Computed values

## Mo diffusion in bulk bcc W
RPBE results
remark: the same calculation in r2SCAN missed its lab check
ΔE$_{sub}$ of Mo relative to the most stable Mo state there: 0.00 eV
substitutional molybdenum–tungsten vacancy pair energy relative to the most stable molybdenum state there: 3.16 eV